DFT results

We ran r2SCAN+rVV10//rev-vdW-DF2 on the reaction CH3CH(CH3)NCHCHNC(CH3)CH3* → CH3CH(CH3)NCHCHNC(CH2)CH3* + H* on Ni/Si-terminated NiSi(111) (remark: the same calculation in rev-vdW-DF2 missed its lab check; the surface itself rearranges) and found that its Ea from the adsorbed reactant is 1.00 eV.
We ran rev-vdW-DF2 on the reaction CH3NCH2* → CH3NCH* + H* on Ru/Si-terminated CsCl-type RuSi(110) (remark: this method missed its lab check) and found that its Ea from the adsorbed reactant is 0.59 eV and its transition-state energy relative to the gas-phase reactant is -0.68 eV.